- ferroelectric orthorhombic HfO<sub>2</sub>, complex formed by a lanthanum-on-hafnium substitution and a tantalum-on-hafnium substitution, charge +1, spin 1/2, about C1 symmetry, nucleus: O with 3 Hf at 2.03 to 2.15 Å, 4.54 Å from the atom with the most spin: PBEsol on HSE06 geometries (remark: a lower, rearranged state exists; the electron may be partly the host's own) a<sub>iso</sub>(¹⁷O) -2.24 MHz, anisotropic ¹⁷O hyperfine coupling constant b (A∥ = a + 2b) -6.29 MHz, ¹⁷O quadrupole coupling constant 1.11 MHz, spin density integrated over the atom's Voronoi cell 0.040 electrons